Simulation summary

Task: estimate the r2SCAN result for InAlTe3(110) surface (Cc, #9) (remark: may be polar).
Answer: surface energy 0.42 J/m2

Task: estimate the r2SCAN result for the (201) surface of Ba4OF6 (P42/nmc).
Answer: surface energy 0.37 J/m2